O5Sc2Ti (010) surface (space group Cmcm, No. 63), 10.2 Å thick / r2SCAN+D3(BJ) / computed smallest direct gap 3.601 eV
Na2PtTe2 (space group Cmc21, No. 36) / HSE12s / computed smallest direct gap 2.053 eV
AgHS (110) surface (space group Ama2, No. 40), 6.5 Å thick / PBEsol / computed smallest direct gap 2.151 eV
GaAl2AsSb2 (space group I-4m2), (100) surface, 6.4 Å film / r2SCAN / computed smallest direct gap 0.718 eV
GeO3Sn (space group R-3, No. 148), atomically thin sheet, layer number N = 1 / HSE06 / computed smallest direct gap 4.934 eV
LuHOSe (space group P21/m), (010) surface, 5.8 Å film / r2SCAN / computed smallest direct gap 2.968 eV
Pb5SSe3Te (space group I4mm, No. 107) / TPSS / computed smallest direct gap 0.588 eV
GeSnSr2Zn2 (11-20) surface (space group P-6m2, No. 187), 4.5 Å thick / LDA / computed smallest direct gap 0.318 eV
CdHgSSe (11-20) surface (space group P3m1, No. 156), 6.3 Å thick / HSE06 / computed smallest direct gap 2.357 eV
GeMg2O8Sn2 (space group C2/m, No. 12) / HSE06 / computed smallest direct gap 4.302 eV
Al5P4Sb (010) surface (space group Cm, No. 8), 7.9 Å thick / vdW-DF-cx / computed smallest direct gap 1.299 eV
BiCsMg (100) surface (space group P4/nmm, No. 129), 12.5 Å thick / r2SCAN / computed smallest direct gap 0.860 eV
Po3Ra2Sr (space group P-3m1, No. 164) / HSE06 / computed smallest direct gap 2.264 eV / hole mass (harmonic mean over directions) 0.292 m_e
BeS3Te2Zn4 (11-20) surface (space group R3m, No. 160), 7.9 Å thick / HSE06 / computed smallest direct gap 2.825 eV
MgCd2SSe2 (space group Cmc21), (100) surface, 18.9 Å film / HSE06 / computed smallest direct gap 2.698 eV
F2O6P2Zr (space group P-3m1, No. 164) / HSE06+D3 / computed smallest direct gap 6.095 eV
Ba2Se8Ti3 (110) surface (space group C2/m, No. 12), 19.8 Å thick / HSE06 / computed smallest direct gap 1.501 eV
CaMg5Se6 (010) surface (space group C2/m, No. 12), 17.6 Å thick / HSE06 / computed smallest direct gap 1.871 eV
Br2Sr2Te (space group R-3m, No. 166), atomically thin sheet, N = 3 layers / HSEsol+SOC (remark: doubtful: the result may owe much to the strain of another method's geometry) / computed smallest direct gap 3.706 eV
AsPRh (space group P21/c, No. 14) / HSEsol / computed smallest direct gap 0.988 eV
Ag2GeTe3 (110) surface (space group Cmc21, No. 36), 13.2 Å thick / HSE06 / computed smallest direct gap 1.203 eV
NiO2 (space group P63mc, No. 186), atomically thin sheet, layer number N = 1 / HSEsol / computed smallest direct gap 3.211 eV
HgGa4As4S (space group R3m), (11-20) surface, 4.0 Å film / HSE06 (remark: doubtful: the cells may differ in a second way, such as a distortion that only some of them made, so their differences needn't come from the stated change) / computed smallest direct gap 2.319 eV
BInN2 (110) surface (space group I-42d, No. 122), 4.8 Å thick / HSEsol / computed smallest direct gap 1.688 eV
BInNP (010) surface (space group Cm, No. 8), 7.5 Å thick / LDA / computed smallest direct gap 0.489 eV
AsCaK (space group P4/nmm, No. 129) / PBEsol / computed smallest direct gap 1.563 eV
OsRuTe4 (space group P2/m, No. 10) / r2SCAN / computed smallest direct gap 1.162 eV
stannite-type CuInS4Zn2 (100) surface, 13.6 Å thick / LDA / computed smallest direct gap 1.221 eV
ZrS2IBr (space group P-1) / HSE06+D3 / computed smallest direct gap 2.351 eV
AuI4K (space group P21/c, No. 14) / HSE06 / computed smallest direct gap 1.120 eV
Ga2HgSe2 (010) surface (space group C2/m, No. 12), 5.6 Å thick / LDA / computed smallest direct gap 0.611 eV
GaHRbSb (space group P3m1, No. 156) / LDA / computed smallest direct gap 0.517 eV